Substitutional Mo on the Al site in wurtzite AlN [P63mc] (charge +1, spin 1, about C3v symmetry, nucleus: Al with 4 N at 1.87 to 1.91 Å, 3.18 Å from the atom with the most spin, mean of 6 alike) was studied in DD-PBE0 on HSE06 geometries (remark: the isotropic part lacks core polarization), where its ²⁷Al isotropic hyperfine coupling constant equals 9.90 MHz and its ²⁷Al dipolar hyperfine coupling b (A∥ = a_iso + 2b) equals 1.02 MHz.

Substitutional Re on the Al site in ordered Ga0.75Al0.25P [P-43m] (ordered phase of the alloy) was studied in DD-RSH-CAM, where its E_ZPL (electron capture, initial charge +1) equals 1.77 eV, its Franck–Condon shift for electron capture at charge +1 equals 0.11 eV, its vertical emission energy for radiative electron capture by the +1 state equals 1.66 eV and its PL band width W(300 K) for electron capture by the +1 state equals 0.18 eV.